According to DFT-HSE06, LiCrGeO4 (space group Imma) has a calculated Eg (direct) of 4.98 eV, a calculated density of 4.71 g/cc and a decomposition energy (negative if stable) of -38 meV per atom. In the lab, LiCrGeO4 (spinel, Fd-3m) shows a density of 4.72 g/cm³ (X-ray density).

At the DFT-HSE06 level, Hg₃AsBr₃ (space group P3̄m1) shows a calculated Eg (direct) of 1.51 eV.

According to DFT-HSE06, Na2Sn2S3 (space group C2/m) has a calculated Eg (direct) of 1.98 eV and a calculated electronic band gap Eg with SOC included of 1.68 eV.

According to DFT-HSE06, Hf₃ZrO₈ (space group I4̄2m) has a calculated Eg (direct) of 6.19 eV and a calculated electronic band gap Eg with SOC included of 6.16 eV.